First-principles data

Task: estimate the r2SCAN on r2SCAN+rVV10 geometries result for a surface N atom (bonded to 2 Si, and to O of the adsorbate; 0.2 Å below the adsorbate-free surface's top heavy atom) beside reacted O3 (split into O (on Si) and O2 (on N and Si)) on clean β-Si3N4(0001) slab (adsorption density 0.67 nm⁻²) (remark: the surface is metastable, as it has a lower form; other products may be lower).
Answer: net Bader charge of the nitrogen atom in the ground state -1.27 e